Simulation summary

r2SCAN+U run on CuU3O10 (P-1) finished: avg. Bader vol. (Cu) = 9.6 Å3, avg. Bader vol. (U) = 14.6 Å3, avg. Bader vol. (O) = 15.3 Å3
r²SCAN run on Sr6Mg5In (Cmmm, orthorhombic) finished: avg. Bader vol. (Sr) = 24.9 Å3, avg. Bader vol. (Mg) = 45.8 Å3, avg. Bader vol. (In) = 55.6 Å3
r²SCAN run on BaFe2Ga9 (P6/mmm, hexagonal) finished: avg. Bader vol. (Ba) = 26.3 Å3, avg. Bader vol. (Fe) = 13.3 Å3, avg. Bader vol. (Ga) = 17.8 Å3
r²SCAN run on Zr2CoAl3 (R-3m, rhombohedral) finished: avg. Bader vol. (Zr) = 16.2 Å3, avg. Bader vol. (Co) = 20.6 Å3, avg. Bader vol. (Al) = 15.7 Å3
r2SCAN+rVV10 run on Ra2NpS4 (Pbam) finished: avg. Bader vol. (Ra) = 31.3 Å3, avg. Bader vol. (Np) = 20.0 Å3, avg. Bader vol. (S) = 33.0 Å3
r2SCAN+rVV10 run on C18H10Cl2O2 (P-1) finished: avg. Bader vol. (C) = 9.8 Å3, avg. Bader vol. (H) = 6.4 Å3, avg. Bader vol. (O) = 16.5 Å3, avg. Bader vol. (Cl) = 29.6 Å3
r2SCAN+rVV10 run on Nd3S2Br5 (Pnma) finished: avg. Bader vol. (Nd) = 19.0 Å3, avg. Bader vol. (S) = 27.4 Å3, avg. Bader vol. (Br) = 33.0 Å3
r²SCAN run on TlAgMoO5 (C2/c) finished: avg. Bader vol. (Tl) = 17.2 Å3, avg. Bader vol. (Ag) = 21.5 Å3, avg. Bader vol. (Mo) = 10.8 Å3, avg. Bader vol. (O) = 15.5 Å3